DFT results

- amorphous InGaZnO4, Zn atom (with a share of the trapped electrons; neighbours O at 1.97 and 2.07 Å; H at 2.02 Å; nearest metal In at 2.75 Å; 1.91 Å from the defect) at an O vacancy holding one H (charge -1; as H on metal; the missing O was bonded to 1 Ga and 2 Zn; nearest metals Ga at 1.7 Å, Zn at 1.9 Å, Zn at 2.1 Å, Ga at 3.2 Å and Ga at 3.6 Å): LAK on r2SCAN geometries (remark: such values missed their lab check; a learned potential made the glass; it may ionize in a larger cell; metals trap two of the electrons, and in HSE06 such forms are almost never as stable as charge +1) quadrupole coupling C_Q of ⁶⁷Zn 25.6 MHz, field-gradient asymmetry η 0.81